Ti4Si3Ge [Fmmm], neutral Ti vacancy (site 1 of 2), 32-atom cell, from the pure elements / MACE-MPA-0 (machine-learned potential) / formation energy 1.40 eV
C15 HfMo₂, neutral Mo_Hf center, 24-atom cell, Mo-rich / PBEsol / formation energy 1.15 eV
wurtzite magnesium sulfide, neutral Oᵢ center, under +1.6% of biaxial strain in the (0001) plane, 36-atom cell, S-rich / PBEsol / formation energy -0.87 eV
SnSiO₄ [I4₁/amd, no. 141], neutral V_Si center, 36-atom cell, from the pure elements / PBE / formation energy 14.02 eV
TiNb₂Mo₂N₅ [P3m1, no. 156], neutral Ti_Mo center (site 1 of 2), 40-atom cell, from the pure elements / r2SCAN (remark: doubtful: it includes the strain energy of another functional's geometry) / formation energy -3.68 eV
Na₄Cl₃Br [Immm, no. 71], neutral V_Br center, under -0.75% of biaxial strain in the (100) plane, 32-atom cell, from the pure elements / PBE (remark: doubtful) / formation energy 4.00 eV
ZrMoS₄ [P-6m2, no. 187], neutral V_S center (next to 3 Zr), 24-atom cell, from the pure elements / LDA (remark: doubtful: it includes the strain energy of another functional's geometry) / formation energy 2.76 eV
In2AlN3 [P3m1], neutral N vacancy (next to 3 Al and 1 In), 24-atom cell, from the pure elements / PBEsol / formation energy 3.44 eV
Mg₃ZnO₄ [Cmmm, no. 65], neutral V_O center (next to 4 Mg and 2 Zn), 32-atom cell, from the pure elements / PBE / formation energy 5.31 eV
In₄GaAlP₆ [P1, no. 1], neutral V_In center (site 2 of 4), 36-atom cell, from the pure elements / revPBE+D3(BJ) (remark: doubtful: it includes the strain energy of another functional's geometry) / formation energy 4.18 eV
Zr₂S₃Se [P3m1, no. 156], neutral Se_S center (site 3 of 3), 54-atom cell, from the pure elements / PET-MAD-S 1.6+D3(BJ) (machine-learned potential) / formation energy 0.50 eV
Fe₂Pt₃PdNi₂ [Cmmm, no. 65], neutral Fe_Pd center, 32-atom cell, from the pure elements / MACE-MPA-0 (machine-learned potential) / formation energy 0.01 eV
Ge₃C [R3m, no. 160], neutral C_Ge center (next to 3 C), 28-atom cell, Ge-rich / PET-OMAD-S (machine-learned potential) / formation energy 2.21 eV
fluorite-type LuH2 [Fm-3m], neutral C interstitial, 24-atom cell, Lu-rich / r2SCAN / formation energy 1.36 eV
MgHgI₄ [P2₁/m, no. 11], neutral I_Hg center, 24-atom cell, from the pure elements / PBE+D3 (remark: doubtful: it includes the strain energy of another functional's geometry) / formation energy 1.59 eV
HfZr3O8 [I-42m], neutral Zr interstitial, 24-atom cell, from the pure elements / revTPSS (remark: doubtful: it includes the strain energy of another functional's geometry) / formation energy 2.27 eV
FeB-type TiSi [Pnma], neutral H interstitial, 32-atom cell, Si-rich / PBEsol / formation energy -0.03 eV
LaScIr₄ [F-43m, no. 216], neutral Ir_Sc center, 24-atom cell, from the pure elements / PET-OMAD-S (machine-learned potential) / formation energy 4.09 eV
Hf₈N₅ [P-4m2, no. 115], neutral V_N center (site 1 of 4), 26-atom cell, Hf-rich / MACE-MPA-0 (machine-learned potential) / formation energy -0.05 eV
Si₂GeO₆ [C2, no. 5], neutral V_O center (site 2 of 3), 36-atom cell, from the pure elements / r2SCAN (remark: doubtful: it includes the strain energy of another functional's geometry) / formation energy 5.92 eV
YAlO3 [Imma], neutral Li interstitial, 40-atom cell, from the pure elements / PBEsol / formation energy 3.83 eV
ScGa₂AlO₆ [Cm, no. 8], neutral Sc_Ga center (site 2 of 2), 30-atom cell, from the pure elements / LDA (remark: doubtful: it includes the strain energy of another functional's geometry) / formation energy -4.45 eV
TaNbAl6 [Cmmm], neutral Nb-on-Ta antisite, 32-atom cell, from the pure elements / r2SCAN / formation energy -0.45 eV
ferroelectric lithium tantalate [R3c, no. 161], neutral Li_Ta center, 40-atom cell, from the pure elements / PBE / formation energy 13.38 eV
YCu3Te3 [R-3], neutral Cu vacancy, 28-atom cell, from the pure elements / PBE (remark: doubtful: it includes the strain energy of another functional's geometry) / formation energy -0.34 eV
Sm-type lithium metal, neutral V_Li center (site 2 of 2), 48-atom cell, from the pure elements / MACE-MPA-0 (machine-learned potential) / formation energy 0.59 eV
Al₄SeS₃ [P3m1, no. 156], neutral V_S center (site 2 of 3), 32-atom cell, from the pure elements / r²SCAN+D3(BJ) (remark: doubtful: it includes the strain energy of another functional's geometry) / formation energy 4.19 eV
PbCd2Zn3Se6 [Cm], neutral Cd vacancy (site 2 of 2), 36-atom cell, from the pure elements / MACE-MPA-0+D3(BJ) (machine-learned potential) / formation energy 1.71 eV
CuHfTiSb₃ [Pmm2, no. 25], neutral Cuᵢ center, 24-atom cell, from the pure elements / LDA (remark: doubtful: it includes the strain energy of another functional's geometry) / formation energy 0.56 eV
GaAlN2 [Cm], neutral Al vacancy (site 1 of 3), 36-atom cell, from the pure elements / PBE+D3(BJ) (remark: doubtful: it includes the strain energy of another functional's geometry) / formation energy 9.29 eV
Ga₂CO [P3m1, no. 156], neutral V_O center, 36-atom cell, from the pure elements / PBE / formation energy 4.27 eV
Mo₂S₂TeSe [P3m1, no. 156], neutral V_Se center (site 2 of 2), 36-atom cell, from the pure elements / rev-vdW-DF2 / formation energy 2.98 eV